Calculated properties

Task: estimate the LDA result for Al3In2As4Sb [R3m] (remark: doubtful: the gap is so narrow that the bands may be inverted).
Answer: electron effective mass m* 0.04 m0

Task: estimate the GGA-PBEsol result for InKP2S7 [C2].
Answer: electron effective mass m* 1.32 m0